DFT results

AlAsO4 in Cmmm was studied in LDA (remark: doubtful: it includes the strain energy of another functional's geometry), where its energy per atom referenced to the I-4 structure equals -131.5 meV/atom.
Within r²SCAN+D3(BJ), orthorhombic AlPS4 in I222 is found to have an energy per atom referenced to the I-4 structure of 5.51 meV/atom.